According to r²SCAN, Li2N4PuSr2 (space group C2/m, #12) has a hole effective mass along the b axis of 0.40 m_0 and an effective hole mass 27° away from the [101] direction of 44 m_0.

At the r²SCAN level, ordered Na0.5Li0.5CdCl3 (space group R3, #146) shows a hole eff. mass (ab plane) of 5.0 m_0 and a hole mass parallel to the c-axis of 3.8 m_0.

At the r2SCAN+rVV10 level, In2SnTe4 (space group P-42m, #111) shows a hole eff. mass (ab plane) of 0.48 m_0 and a hole mass parallel to the c-axis of 0.77 m_0.

According to r2SCAN+rVV10, Rb2Si2S5 (space group C2/c) has a hole effective mass at 6° from the normal to the bc plane of 2.9 m_0, a hole effective mass along the b axis of 4.2 m_0 and a m_h at 6° to [001] of 17 m_0.

At the r2SCAN+rVV10 level, C11H11NO2 (space group P21/m, #11) shows a hole effective mass along the b axis of 1.8 m_0, a m_h at 3° to [001] of 10 m_0 and a hole effective mass at 3° from the normal to the bc plane of 29 m_0.

According to r2SCAN+rVV10, Rb2Eu2SbAs (space group P4mm) has a hole eff. mass (ab plane) of 41 m_0.

According to r²SCAN, AsK2NaO4 (space group P21/m, #11) has a hole effective mass along the b axis of 2.5 m_0, an effective hole mass 5° away from the [101] direction of 9.5 m_0 and an effective hole mass 19° away from the [10−1] direction of 23 m_0.

According to r²SCAN, Ca2TeO5 (space group P21/c) has a hole effective mass along the b axis of 3.0 m_0.

According to r2SCAN+U+rVV10, Tl3Cd2MnCl9 (space group P-3m1) has a hole eff. mass (ab plane) of 0.75 m_0 and a hole mass parallel to the c-axis of 0.86 m_0.

According to r²SCAN, CaAg2O4 (space group Pbcm) has a hole effective mass along the a axis of 2.2 m_0, a hole mass parallel to the c-axis of 6.0 m_0 and a hole effective mass along the b axis of 7.5 m_0.

According to r²SCAN, Ga2SnF8 (space group P-3m1) has a hole eff. mass (ab plane) of 7.7 m_0 and a hole mass parallel to the c-axis of 1.2 m_0.

At the r2SCAN+rVV10 level, AcAs2KLi2 (space group P-3m1, #164) shows a hole eff. mass (ab plane) of 0.45 m_0 and a hole mass parallel to the c-axis of 2.1 m_0.

According to r2SCAN+U, F6NiRa2 (space group I4/mmm, #139) has a hole eff. mass (ab plane) of 12 m_0.

At the r2SCAN+rVV10 level, KRaVS4 (space group P21/m) shows a hole effective mass along the b axis of 0.71 m_0, an effective mass of holes at 13° to the a-axis of 2.8 m_0 and a hole mass 13° off the ab-plane normal of 14 m_0.

At the r2SCAN+rVV10 level, C3H14AgClN6OS3 (space group P-1, #2) shows a hole effective mass along the a axis of 1.8 m_0.

At the r2SCAN+U level, CrF6MgNa (space group P-31c, #163) shows a hole eff. mass (ab plane) of 34 m_0 and a hole mass parallel to the c-axis of 38 m_0.